Calculated properties

GLLB-SC run on CTe2 (Pbcn, no. 60) finished: computed lowest direct band-gap energy E_dir = 1.606 eV
r²SCANh run on Rb4ZnCdPbSn (Cm) finished: computed lowest direct band-gap energy E_dir = 1.021 eV
DD-r²SCANH run on C2H6Zn (P21/c), at 4 GPa finished: computed lowest direct band-gap energy E_dir = 6.979 eV
HSE06 run on ordered Al0.5Ga0.5N (P3m1, no. 156) finished: computed lowest direct band-gap energy E_dir = 3.804 eV, reciprocal of the direction-averaged inverse hole effective mass = 0.647 m_e
HSE06 run on Mo2O2ICl7 (P1), at 1 GPa finished: computed lowest direct band-gap energy E_dir = 1.207 eV, reciprocal of the direction-averaged inverse hole effective mass = 2.366 m_e
AM05 run on scheelite-type BaWO4, +2% biaxial strain parallel to (100) finished: computed lowest direct band-gap energy E_dir = 4.786 eV
HSE06 run on magnesium vanadium oxide (MgV2O6) (P-31m, no. 162) finished: computed lowest direct band-gap energy E_dir = 2.930 eV
HSE06 run on cesium rubidium platinum hydride (CsRbPtH4) (I-4m2, no. 119), uniaxially strained by +2% along [100], zero transverse strain finished: computed lowest direct band-gap energy E_dir = 3.665 eV, ΔE vs. the undeformed cell = 0.509 meV/atom, axial stress under uniaxial loading (tensile positive) = 0.349 GPa